formula; space group; functional; remark; ω_max(Γ) [cm^-1]
rhombohedral ordered PbZr0.5Ti0.5O3; #160; r²SCAN; "has imaginary modes; without LO-TO splitting"; 802